First-principles data

## amorphous InGaZnO4 of low density (5.53 g/cm³), O atom (bonded to 2 Ga and 1 Zn; 2.88 Å from the defect) at an O vacancy holding one H (charge -1; as H on metal; the missing O was bonded to 4 In; nearest metals In at 1.9 Å, In at 2.0 Å, In at 2.5 Å, In at 2.7 Å and Ga at 3.6 Å)
r²SCAN results
remark: such values missed their lab check; a learned potential made the glass; metals trap two of the electrons, and in HSE06 such forms are almost never as stable as charge +1; includes a lasting rearrangement of the glass
electric quadrupole coupling constant C_Q of the O-17 nucleus: 5.87 MHz
η_Q: 0.35